- GaAs (F4̄3m, #216), substitutional Si on the As site at a perfect screw dislocation, Burgers vector 1/2⟨110⟩, line along ⟨110⟩, core structure: glide set, reconstructed with a double period, one defect per 16.0 Å of line: dielectric-dependent r²SCAN hybrid on r²SCAN geometries (remark: the same calculation in r2SCAN missed its lab check in Si) binding energy to the dislocation in charge state -1 (positive = attractive) 0.53 eV